First-principles data

TaNbRh6 (space group P4/mmm) (-4.5% biaxial strain in the (001) plane) was studied in HSE06, where its density of states within about 0.2 eV of the Fermi level equals 0.313 states/eV per atom.

Within HSE06, K2Cu (space group #191) is found to have a density of states within about 0.2 eV of the Fermi level of 0.350 states/eV per atom, a mean Fermi velocity of 7.714 10⁵ m/s, an elastic constant C11 of 7.87 GPa, an elastic constant C12 of 14.29 GPa, an elastic constant C13 of 0.28 GPa and an elastic constant C33 of 19.88 GPa.

Within r²SCAN+rVV10, Ta4Pt5Pd (space group #123) is found to have a density of states within about 0.2 eV of the Fermi level of 0.577 states/eV per atom.

Within r²SCAN, Ti6In2C (space group Fm-3m) is found to have a density of states within about 0.2 eV of the Fermi level of 0.755 states/eV per atom, a spin polarisation near the Fermi level of -2.72 % and a largest spin moment on one atom of 0.711 μB.

Within LAK, A15 Ta3Sn (at 2 gigapascals) is found to have a density of states within about 0.2 eV of the Fermi level of 0.984 states/eV per atom.

YTi2B2 (space group I4/mmm) (on the lattice of LaTi2B2) was studied in PBEsol, where its density of states within about 0.2 eV of the Fermi level equals 0.982 states/eV per atom.

Within PBEsol, Sc2SiSe (space group Cmcm) is found to have a density of states within about 0.2 eV of the Fermi level of 0.475 states/eV per atom.

NiSe2 (space group #164) was studied in vdW-DF3-opt1, where its density of states within about 0.2 eV of the Fermi level equals 0.474 states/eV per atom and its mean Fermi velocity equals 5.193 10⁵ m/s.